[HSE06 hybrid DFT] oxygen vacancy near the a-HfO2/a-SiO2 interface, 5.5 Å deep in the a-HfO2 layer measured from interface 1, bonded to 3 Hf (remark: one site in one model; this method missed its lab check): thermodynamic charge-state transition energy (+1/0) measured from the valence band top of amorphous HfO2 = 4.35 eV, E_CBM(a-HfO2) − ε(+1/0) = 1.21 eV, thermodynamic charge-state transition energy (+1/0) measured from the valence band top of amorphous SiO2 = 5.09 eV, E_CBM(a-SiO2) − ε(+1/0) = 2.38 eV
[r2SCAN meta-GGA] oxygen vacancy near the a-HfO2/a-Al2O3 interface, 4.2 Å deep in the a-Al2O3 layer measured from interface 2, bonded to 3 Al (remark: one site in one model; a metastable level in HSE06; a nearby site is lower; a lower state of another sort isn't counted; a lower structure may be missing; the same calculation in HSE06 missed its lab check): thermodynamic charge-state transition energy (+2/+1) measured from the valence band top of amorphous HfO2 = 3.35 eV